| Crystal | Space group | Theory | Result |
|---|---|---|---|
| K2Cd2Te2Se | C2/m | r2SCAN+rVV10 | avg. Bader charge (K) 0.82 e; avg. Bader charge (Cd) 0.64 e; avg. Bader charge (Te) -0.88 e; avg. Bader charge (Se) -1.15 e |
| AcHS | P63/mmc | r2SCAN with spin–orbit coupling | valence-band spin-splitting energy 0.00 meV; VB spin-splitting coefficient α 0.00 eV Å; CB spin splitting 0.00 meV; spin-splitting coefficient αCB 0.00 eV Å |
| ZnCoTeO6 | P-31c | r2SCAN+U | band gap pressure coefficient -14.4 meV/GPa; calculated band gap volume deformation potential 2.10 eV; calculated slope of the minimum direct gap vs. ln(V/V0) 2.26 eV; logarithmic derivative of the magnetic moment with respect to volume 1.01; bulk modulus 146 GPa |
| MnCu5Ga2 | P4/mmm | r²SCAN | closest Cu–Cu contact distance 2.51 Å; shortest Cu–Ga bond length 2.51 Å; shortest Mn–Cu bond length 2.56 Å |
| LaMg12 | I4/mmm | r²SCAN | Im ε_inter at ħω = 0.5 eV 87; Im ε_inter at ħω = 0.75 eV 67; Im ε_inter at ħω = 1 eV 61; Im ε_inter at ħω = 1.25 eV 61; Im ε_inter at ħω = 1.5 eV 43; Im ε_inter at ħω = 2 eV 17 |
| Cs2Pu(PO4)2 | P-3m1 | r2SCAN+U | shortest P–O bond length 1.51 Å; shortest Pu–O bond length 2.23 Å; shortest Cs–O bond length 2.95 Å |
| C16H16CuN2O10 | P-1 | r2SCAN+rVV10 shifted to the HSE06 gap | energy at which direct absorption first reaches 1 per micrometre 3.08 eV; calculated optical absorption onset relative to Eg 0.32 eV; energy at which direct absorption first reaches 10 per micrometre 3.69 eV; α at 589 nm (direct transitions only) 0.00 per μm; ideal solar cell efficiency for a 0.5 μm thick absorber with direct absorption only 2.8 % |
| ordered Ba0.75Sr0.25 | Cmcm | r²SCAN | closest Ba–Ba contact distance 4.31 Å; shortest Ba–Sr bond length 4.32 Å |